Computed values

monoclinic Co3 Ir1 Ni2 in P2/m by DFT (PBEsol) => polycrystalline longitudinal sound velocity 5.980 km s⁻¹, polycrystalline shear wave velocity 3.341 km s⁻¹, Debye temperature from elastic constants 495.6 K
orthorhombic Cd2 Ni3 Pt3 in Pmmm by SevenNet-0 (machine-learned potential) (remark: without LO-TO splitting) => ω_max(Γ) 206 cm^-1
triclinic Al6 Hf1 Sc2 Zr3 in P1 by DFT (PBEsol) (remark: doubtful: it relaxed to a cell whose proportions differ from the given one's by over 8%) => atomic volume 18.7 Å³/atom
monoclinic Bi1 Cu2 In1 Sn1 in C2/m by DFT (PBEsol) (remark: without LO-TO splitting) => ω_max(Γ) 199 cm^-1
tetragonal Al4 Co1 Ru3 in I4/mmm, (110)-plane biaxial strain: +1.5%, cell clamped out of plane by MACE-MPA-0 (machine-learned potential) => elastic strain energy 8.153 meV/atom, average in-plane stress (σxx + σyy)/2 (tensile > 0) 6.375 GPa
orthorhombic Al1 In4 P3 Sb2 in Imm2, same cell size and shape as Ga4AlP3Sb2 by SG4 => theoretical direct band gap 0.382 eV
Ag8CuIn3 in P3m1 by optB88-vdW => density of states within about 0.4 eV of the Fermi energy 0.309 states/eV per atom
rhombohedral Ge1 In1 P1 in R3m by r2SCAN meta-GGA => atomic volume 23.2 Å³/atom